DFT results

We ran r2SCAN+rVV10 on a substitutional Co impurity at the Ni site (Co(Ni)) in tetragonal NiZrGeAs (#129) (1 in every 8 substituted) and found that its substitution energy E_sub is 0.03 eV.
We ran SevenNet-0 (machine-learned potential) on hexagonal YSeF (#187) and found that its elastic stiffness constant C44 is 29.09 GPa and its νH is 0.329.
When hexagonal La6In2Sb (#189) is calculated with r2SCAN, the formation energy is -0.64 eV/atom.
We ran PBEsol on a neutral Sc-on-In antisite in ScIrCoIn (F-43m) (32-atom cell, from the pure elements) and found that its formation energy is -0.97 eV.
We ran HSE06 on a (100)-oriented tetragonal Tl2ZnSnSe4 surface (#121) (4.0 Å slab) and found that its surface formation energy is 0.18 J/m^2.
When a (110)-oriented tetragonal CoNi4 surface (#87) (7.8 Å slab) is calculated with HISS (remark: doubtful: the cells may be in different spin or electronic states, so their differences needn't come from the stated change), the density of states within about 0.2 eV of the Fermi energy is 0.200 states/eV per atom, the spin polarization around the Fermi energy is 25.29 % and the max. atomic spin moment ms is 2.291 μB.
We ran TM on rhombohedral InGeTe3 (#148) (remark: doubtful) and found that its orientationally averaged effective hole mass (harmonic average) is 0.613 m_0.
When a (100)-oriented tetragonal Mg2SnSiAs4 surface (#82) (12.0 Å slab) is calculated with LDA, the EA is 3.98 eV.
When a (100)-oriented tetragonal SrPd2GaSi surface (#129) (4.3 Å slab) is calculated with HSE06, the E_vac − EF is 3.35 eV.
We ran r2SCAN on a substitutional Ir impurity at the Ta site (Ir(Ta)) in trigonal Ba3SrTa2O9 (#164) (1 in every 4 substituted) (remark: doubtful) and found that its max. atomic spin moment ms is 0.937 μB.
When a neutral Cs vacancy in Cs2TiP2 (Ibam) (30-atom cell, from the pure elements) is calculated with HSE06 (remark: doubtful: it includes the strain energy of another functional's geometry), the formation energy is 1.78 eV.
We ran HSE06 on a neutral Al vacancy (V(Al)) (site 2 of 4) in triclinic Ga2Al2N3As (#1) (32-atom supercell) and found that its density of states within about 0.4 eV of the Fermi energy is 0.039 states/eV per atom.
When La5Zn2Sn (I4/mcm) is calculated with r2SCAN, the density of states within about 0.4 eV of the Fermi energy is 1.088 states/eV per atom.
We ran rVV10 on a neutral vanadium vacancy (Vac(V)) (site 1 of 2) in hexagonal VSe2 (#194) (36-atom supercell) and found that its density of states within about 0.4 eV of the Fermi energy is 0.588 states/eV per atom, its spin polarization around the Fermi energy is -9.06 %, its net μ_spin per cell is 7.8 μB and its max. atomic spin moment ms is 0.930 μB.
We ran PBEsol+D3(BJ) on Ag substituting for Cu in L12 AuCu3 (Pm-3m) (1 in 24) and found that its density of states within about 0.4 eV of the Fermi energy is 0.297 states/eV per atom.
When tetragonal PdTeI (#131) is calculated with HSE12, the calculated energy band gap is 0.00 eV.
When rhombohedral Mg2Cd2S3Te (#160) is calculated with r2SCAN, the a is 4.214 angstrom and the c is 41.43 angstrom.
When a neutral Al interstitial in HfRh2Al5 (I4/mmm) (40-atom cell, from the pure elements) is calculated with PBEsol, the formation energy is 1.71 eV.
We ran MS-B86bl on B2 PdAl and found that its density of states within about 0.4 eV of the Fermi energy is 0.315 states/eV per atom.
When cubic Zr6InBi (#200) is calculated with PBEsol, the density of states within about 0.4 eV of the Fermi energy is 1.244 states/eV per atom.
When hexagonal Ta2WMoP4 (#187) is calculated with SevenNet-0 (machine-learned potential), the bulk modulus is 204 GPa.
We ran v2-sregTM on cubic HfZrMoZn (#216) and found that its density of states within about 0.2 eV of the Fermi energy is 0.884 states/eV per atom and its Fermi-surface average of vF is 3.552 10⁵ m/s.
When a (010)-oriented orthorhombic MgCoAs surface (#62) (7.9 Å slab) is calculated with PBEsol+DMFT, the maximum long-time d-shell magnetic moment in the paramagnetic phase is 0.354 μB and the maximum equal-time d-shell moment is 1.402 μB.
When a neutral Y antisite on the Fe site (Y(Fe)) in hexagonal YFe3Ni2 (#191) (36-atom supercell, elemental reference states) is calculated with r2SCAN, the formation energy is 1.71 eV.
When a (110)-oriented monoclinic CuBi3O6 surface (#10) (6.3 Å slab) is calculated with vdW-DF2 (remark: doubtful: it includes the strain energy of another functional's geometry), the surface formation energy is 0.71 J/m^2.
When a (10-11)-oriented trigonal SrAl2Ge2O8 surface (#147) (11.9 Å slab) is calculated with HSE06, the calculated lowest direct band-gap energy E_dir is 3.752 eV.
When a sheet of AlPS4 (C2/m) (3 layers) is calculated with HLE16, the electron effective mass is 0.59 m_0.
When a (10-11)-oriented hexagonal SrBi2O6 surface (#193) (8.8 Å slab) is calculated with PBEsol, the ionisation energy is 7.24 eV.
We ran HSE06 on TiMo2TaS8 (P-6m2) (remark: doubtful: the cells may be in different spin or electronic states, so their differences needn't come from the stated change) and found that its density of states within about 0.4 eV of the Fermi energy is 0.218 states/eV per atom.
When a (110)-oriented tetragonal SrLa5In4 surface (#123) (11.0 Å slab) is calculated with r2SCAN+D3(BJ)-ATM+SOC, the E_vac − EF is 3.00 eV.
We ran HSE06 on a substitutional Li impurity at the Pd site (Li(Pd)) (site 3 of 4) in tetragonal TiPd9Al2 (#123) (1 in every 36 substituted) and found that its substitution energy E_sub is -0.56 eV.
We ran r2SCAN+rVV10 on a neutral F interstitial in Fr2CuF6 (Fm-3m) (36-atom cell) (remark: doubtful: the cells may differ in a second way, such as a distortion that only some of them made, so their differences needn't come from the stated change) and found that its density of states within about 0.4 eV of the Fermi energy is 0.311 states/eV per atom.